Simulation summary

[r²SCAN molecular dynamics] (100)-oriented Si slab with a 2×1 reconstruction and every dimer atom singly terminated by Cl, one impact of a neutral 75 eV Ar atom, incident along the normal, aimed at a point 0.1 Å from the highest Si atom, on a line that passes 0.75 Å from Cl 1.9 Å above the top and 0.10 Å from Si at the top, slab at 0 K, depths below the host's highest atom, negative above it (remark: one trajectory, not a mean): kinetic energy of the slab (at 0.7 fs) = 0.00 eV, kinetic energy of the slab (at 4.1 fs) = 0.00 eV, kinetic energy of the slab (at 7.5 fs) = 0.01 eV, kinetic energy of the slab (at 11 fs) = 0.22 eV, kinetic energy of the slab (at 14.8 fs) = 4.36 eV, kinetic energy of the slab (at 15.7 fs) = 7.45 eV
[r²SCAN molecular dynamics] α-quartz SiO₂(0001) bearing 9.7 nm⁻² geminal silanols, OH-to-Cl exchanged at 9.7 nm⁻², one impact of a neutral 50 eV Ar atom, incident along the normal, aimed at a point 0.1 Å from the highest Si atom, on a line that passes 1.31 Å from Cl 1.5 Å above the top and 0.10 Å from Si at the top, slab at 0 K, depths below the host's highest atom, negative above it (remark: one trajectory, not a mean): kinetic energy of the slab (at 28.1 fs) = 15.68 eV, kinetic energy of the slab (at 30.6 fs) = 19.20 eV, kinetic energy of the slab (at 51.4 fs) = 21.43 eV, kinetic energy of the slab (at 96.8 fs) = 19.16 eV, kinetic energy of the slab (at 119.3 fs) = 19.60 eV, kinetic energy of the slab (at 166.5 fs) = 19.08 eV
[r²SCAN molecular dynamics] bare W(100), one impact of a neutral 25 eV He atom, incident along the normal, on a line that passes 1.81 Å from W at the top and 1.89 Å from W at the top, slab at 0 K, depths below the host's highest atom, negative above it (remark: the total energy wasn't well conserved; one trajectory, not a mean): kinetic energy of the slab (at 12.2 fs) = 0.04 eV, kinetic energy of the slab (at 14.5 fs) = 0.20 eV, kinetic energy of the slab (at 24.6 fs) = 0.93 eV, kinetic energy of the slab (at 38.6 fs) = 3.65 eV, kinetic energy of the slab (at 75.2 fs) = 4.35 eV, kinetic energy of the slab (at 122.8 fs) = 5.34 eV
[r²SCAN molecular dynamics] β-Si3N4(0001) with 6.0 NH2 and 6.0 NH per nm², after adding 5.3 HCl per nm², one impact of a neutral 25 eV Ar atom, incident along the normal, aimed at a point 0.1 Å from the highest Si atom, on a line that passes 1.22 Å from H 4.1 Å above the top and 0.33 Å from H 3.1 Å above the top, slab at 0 K, depths below the host's highest atom, negative above it (remark: the total energy wasn't well conserved; one trajectory, not a mean): kinetic energy of the slab (at 312.3 fs) = 6.94 eV, kinetic energy of the slab (at 352.5 fs) = 5.80 eV
[r²SCAN molecular dynamics] clean monoclinic HfO₂(-111) surface, one impact of a neutral 25 eV Ne atom, incident along the normal, on a line that passes 0.80 Å from O 1.2 Å below the top and 1.59 Å from Hf 1.2 Å below the top, slab at 0 K, depths below the host's highest atom, negative above it (remark: one trajectory, not a mean): kinetic energy of the slab (at 27.1 fs) = 10.01 eV, kinetic energy of the slab (at 35.6 fs) = 9.26 eV, kinetic energy of the slab (at 68 fs) = 8.75 eV, kinetic energy of the slab (at 100.6 fs) = 9.23 eV, kinetic energy of the slab (at 127.2 fs) = 8.45 eV, kinetic energy of the slab (at 211.2 fs) = 9.56 eV